Simulation summary

Formula & Method & Remark & Energy of adsorption from the free atom (negative for stable adsorption) [eV] \\
\hline
single Ru adatom on the Ru/Mo(110) surface alloy with 25% Ru in the top layer & DFT (PBEsol) & the same calculation in r2SCAN+rVV10 missed its lab check on metal adatoms; the added element's arrangement is assumed & -7.210 \\
a single Mo adatom on Ru(0001) with Pb in a quarter of its top layer & RPBE & the same calculation in r2SCAN+rVV10 missed its lab check on metal adatoms; the adatom is metastable, as it's lower once it enters or rearranges the surface; the added element's arrangement is assumed & -4.463 \\